Simulation summary

At the rev-vdW-DF2 level, S in place of one Al atom in the top plane of the Al-terminated θ-CuAl2(001) surface (remark: metastable, as the impurity lies lower away from the site) shows a height of S above the clean surface's top atoms of 0.22 Å, a displacement of S from the lattice site of 0.31 Å, a distance from S to the nearest Al of 2.38 Å, a distance from S to the nearest Cu of 2.45 Å, a Bader charge of S of -1.06 e and a largest displacement of a host atom of 0.55 Å.
According to rev-vdW-DF2, the transition state for diffusion of S into the Si-terminated tetragonal MoSi2(112) surface (1.2 S atoms/nm², between its most stable site up to 2.15 Å deep and that 2.15 to 4.3 Å deep) (remark: the saddle leads to a state with a displaced host atom) has a height of S above the clean surface's top atoms of -3.85 Å, a distance from S to the nearest Si of 2.16 Å, a distance from S to the nearest Mo of 2.27 Å and a Bader charge of S of -1.50 e.
According to rev-vdW-DF2, S in place of one Si atom in the top plane of the Ru/Si-terminated CsCl-type RuSi(110) surface (S relaxes off the site) has a height of S above the clean surface's top atoms of 1.00 Å, a displacement of S from the lattice site of 1.36 Å, a distance from S to the nearest Si of 2.30 Å, a distance from S to the nearest Ru of 2.43 Å, a Bader charge of S of -0.68 e and a largest displacement of a host atom of 0.14 Å.
According to rev-vdW-DF2, subsurface interstitial S under the Ni/Si-terminated NiSi(111) surface (axes b < a < c, 1.3 S atoms/nm², most stable site 2.15 to 4.3 Å deep) (remark: a host atom moved far off its site; metastable, as a structure with a displaced host atom lies over 1 eV lower) has a height of S above the clean surface's top atoms of -2.75 Å, a distance from S to the nearest Ni of 2.07 Å, a distance from S to the nearest Si of 2.15 Å and a Bader charge of S of -1.10 e.
According to rev-vdW-DF2, atomic S on the Cu(110) surface (1.8 S atoms/nm², most stable site) has a height of S above the clean surface's top atoms of 1.09 Å, a distance from S to the nearest Cu of 2.38 Å and a Bader charge of S of -0.66 e.
According to rev-vdW-DF2, one S dopant at a first-layer Rh lattice site of the Rh(111) slab (sulfur relaxes away from the ideal site) has a height of S above the clean surface's top atoms of 0.94 Å, a displacement of S from the lattice site of 1.29 Å, a distance from S to the nearest Rh of 2.22 Å, a Bader charge of S of -0.30 e and a largest displacement of a host atom of 0.20 Å.
At the rev-vdW-DF2 level, S-doped Pd(111) (one substitutional dopant, site 4.5 Å below the surface) shows a height of S above the clean surface's top atoms of -4.00 Å, a displacement of S from the lattice site of 0.70 Å, a distance from S to the nearest Pd of 2.32 Å, a Bader charge of S of -0.12 e and a largest displacement of a host atom of 0.12 Å.
At the rev-vdW-DF2 level, subsurface interstitial S under the Al/Sc-terminated Al3Sc(111) surface (1.1 S atoms/nm², most stable site 2.15 to 4.3 Å deep) (remark: metastable, as a structure with a displaced host atom lies over 1 eV lower) shows a height of S above the clean surface's top atoms of -3.52 Å, a distance from S to the nearest Al of 2.32 Å, a distance from S to the nearest Sc of 2.46 Å and a Bader charge of S of -2.03 e.
According to rev-vdW-DF2, S in place of one Rh atom 0.8 Å below the Si-terminated MnP-type RhSi(011) surface (axes b < a < c, S relaxes off the site) has a height of S above the clean surface's top atoms of 0.82 Å, a displacement of S from the lattice site of 1.83 Å, a distance from S to the nearest Si of 2.20 Å, a distance from S to the nearest Rh of 2.39 Å, a Bader charge of S of -0.82 e and a largest displacement of a host atom of 0.19 Å.
According to rev-vdW-DF2, interstitial sulfur just below the Al/Ni-terminated (110) surface of NiAl (1.4 S nm⁻², minimum-energy site for 2.15 Å ≤ depth ≤ 4.3 Å) (remark: a whole plane shifted sideways, so it may depend on the slab's size; metastable, as a structure with a displaced host atom lies lower) has a height of S above the clean surface's top atoms of -2.56 Å, a distance from S to the nearest Ni of 2.14 Å, a distance from S to the nearest Al of 2.20 Å and a Bader charge of S of -1.29 e.
According to rev-vdW-DF2, the RhAl(110) slab with one S atom substituted at the Al site 4.3 Å below its Al/Rh-terminated surface has a height of S above the clean surface's top atoms of -4.06 Å, a displacement of S from the lattice site of 0.25 Å, a distance from S to the nearest Rh of 2.32 Å, a Bader charge of S of -0.33 e and a largest displacement of a host atom of 0.08 Å.
At the rev-vdW-DF2 level, one sulfur atom incorporated on the iridium sublattice of IrSi at 3.5 Å below the silicon-terminated (011) face (cell edges b₀ < a₀ < c₀) (remark: a whole plane shifted sideways, so it may depend on the slab's size) shows a height of S above the clean surface's top atoms of -3.55 Å, a displacement of S from the lattice site of 0.71 Å, a distance from S to the nearest Si of 2.22 Å, a distance from S to the nearest Ir of 2.39 Å, a Bader charge of S of -1.03 e and a largest displacement of a host atom of 0.43 Å.
At the rev-vdW-DF2 level, the Al-terminated γ-TiAl(110) surface with one topmost-layer Al atom replaced by S (Miller indices refer to the four-atom cell) shows a height of S above the clean surface's top atoms of -0.34 Å, a displacement of S from the lattice site of 0.34 Å, a distance from S to the nearest Al of 2.50 Å, a distance from S to the nearest Ti of 2.59 Å, a Bader charge of S of -1.39 e and a largest displacement of a host atom of 0.10 Å.
According to rev-vdW-DF2, one S dopant at a first-layer Ru lattice site of the Ru(0001) slab has a height of S above the clean surface's top atoms of 0.24 Å, a displacement of S from the lattice site of 0.60 Å, a distance from S to the nearest Ru of 2.39 Å, a Bader charge of S of -0.54 e and a largest displacement of a host atom of 0.15 Å.
At the rev-vdW-DF2 level, one S-for-Si substitution 3.1 Å deep in C54-type TiSi2(111) with Si termination (a < b < c setting) (remark: the clean surface is partly reconstructed) shows a height of S above the clean surface's top atoms of -3.18 Å, a displacement of S from the lattice site of 0.07 Å, a distance from S to the nearest Ti of 2.44 Å, a distance from S to the nearest Si of 2.58 Å, a Bader charge of S of -1.08 e and a largest displacement of a host atom of 0.17 Å.
At the rev-vdW-DF2 level, the saddle point for S migration into the Al-terminated (100) surface of RuAl (1.4 × 10¹⁴ S atoms/cm², between the preferred adsorption site and the preferred site up to 2.15 Å below the surface) (remark: the saddle leads to a state with a displaced host atom) shows a height of S above the clean surface's top atoms of -0.77 Å, a distance from S to the nearest Ru of 2.17 Å, a distance from S to the nearest Al of 2.45 Å and a Bader charge of S of -0.88 e.
At the rev-vdW-DF2 level, S_Al in Al3Ta(110) (Al-terminated, top-plane site) shows a height of S above the clean surface's top atoms of -0.06 Å, a displacement of S from the lattice site of 0.07 Å, a distance from S to the nearest Al of 2.58 Å, a distance from S to the nearest Ta of 2.79 Å, a Bader charge of S of -1.30 e and a largest displacement of a host atom of 0.07 Å.